Simulation summary

PBEsol on HSE06 geometries predicts that N(O)-F(O) in ordered Hf0.5Zr0.5O2 [Pc] (polar orthorhombic phase, Hf and Zr in alternate (001) planes, charge -1, spin 1/2, on the O site with 1 Hf and 2 Zr at a mean 2.11 Å and the O site with 2 Hf and 2 Zr at a mean 2.19 Å, about C1 symmetry, nucleus: Zr with 7 O at 2.08 to 2.21 Å, 3.31 Å from the atom with the most spin) (remark: not checked against measurements) has a ⁹¹Zr quadrupole coupling constant C_Q of 13.6 MHz.

PBEsol on HSE06 geometries gives N(O)-La(Zr) in monoclinic ZrO2 (charge +1, spin 1/2, on the O site with 3 Zr at a mean 2.09 Å, about C1 symmetry, nucleus: Zr with 7 O at 2.06 to 2.33 Å, 3.22 Å from the atom with the most spin) a ⁹¹Zr quadrupole coupling constant C_Q of -49.9 MHz and a net unpaired spin inside the atomic Voronoi polyhedron of 0.009 electrons.

DD-PBE0 on HSE06 geometries predicts that F on O's site next to a vacancy of O in ZrSiO4 [I41/amd] (charge 0, spin 1/2, about Cs symmetry, nucleus: Zr with 6 O at 2.11 to 2.27 Å and 1 F at 2.28 Å, 3.07 Å from the atom with the most spin) (remark: not checked against measurements; this charge is never the stable one) has a ⁹¹Zr quadrupole coupling constant C_Q of -30.8 MHz.